clean Ge(100)-p(2×2) with buckled dimers, reaction B2H6 → B2H5* + H*, A = 1.28 nm², P = 10 Pa / transition-state theory on r2SCAN+rVV10 (remark: this method missed its lab check on sticking probabilities; a lower path may exist; other bonds change too; the product can fall back, so it assumes a further step that takes 1 s) / log10 of the net turnover frequency in s⁻¹ at 150 °C, neglecting competing reactions -0.2 / log10 of the net turnover frequency in s⁻¹ at 250 °C, neglecting competing reactions 0.1 / log10 of the net turnover frequency in s⁻¹ at 350 °C, neglecting competing reactions -1.0 / log10 of the net turnover frequency in s⁻¹ at 450 °C, neglecting competing reactions -2.4
CH3C(O)OOH + Ge(OH)3(SiH3) → CH3COOH + Ge(OH)3(OSiH3) (in water), purely implicit solvation in pure water, undissociated molecules at 1 M / ωB97M-V/C-PCM//B3LYP-D4 (remark: checked against only a few measurements) / ΔrG(25 °C) -449.2 kJ mol⁻¹
Si0.5Ge0.5(100) slab with one Si-bound OH and one Ge-bound H per dimer, alternating between the two sides of the row, C atom (in C2H6In; bonded to 3 H and In; one of 2 alike) of reacted InMe3 (split into C2H6In (on Ge and O) and CH3 (on Si)), surface concentration Γ = 0.82 nm⁻² / PBEsol ΔSCF on r2SCAN+rVV10 geometries (remark: its lab check passed, but had no case like this; one random arrangement of the alloy; other products may be lower) / C 1s XPS binding energy referred to the vacuum level of the surface before adsorption and calibrated to a single measured peak 288.01 eV
the gas-phase reaction GaH2(iPr) → GaH + C3H8 / transition-state theory on PBE0-D3(BJ) (remark: not checked against measurements) / log10 of the high-pressure-limit rate constant in s⁻¹ at 200 °C -10.4 / log10 of the high-pressure-limit rate constant in s⁻¹ at 300 °C -6.3 / log10 of the high-pressure-limit rate constant in s⁻¹ at 400 °C -3.4
gas-phase dissociative electron attachment e⁻ + SeCl(OMe) → Se(OMe)⁻ + Cl / PBE0-D3(BJ)//ωB97X-D3(BJ) (remark: not checked against measurements) / thermodynamic threshold (T = 0 K) 0.92 eV
AlHI2 on Al/Ni-terminated NiAl(110) / detailed balance with unit sticking on optB88-vdW//rev-vdW-DF2 (remark: the same calculation in rev-vdW-DF2 missed its lab check on binding energies) / log10 k_des(200 °C) in s⁻¹ -4.4 / log10 k_des(300 °C) in s⁻¹ -0.7 / log10 k_des(400 °C) in s⁻¹ 1.9
GaMe3 adsorbed on chlorinated monoclinic HfO2(-111), with 2.3 terminal Cl and 6.9 bridging Cl per nm², non-dissociative adsorption, θ = 0.76 nm⁻² / r2SCAN+rVV10 (remark: not checked against measurements) / electronic adsorption energy ΔE_ads, exothermic negative -0.51 eV
the gas-phase reaction Ti(NMe2)4(OMe2) → Ti(NMe2)4 + Me2O / CCSD(T)//PBE0-D3(BJ) (remark: not checked against measurements; a ligand is only loosely held) / bond dissociation enthalpy at 298 K 15.3 kJ mol⁻¹